DFT results

Within HSE06+D3, TiPt2S6 (#148) (pressurized to 6 GPa) is found to have a volume per atom of 17.0 A^3/atom.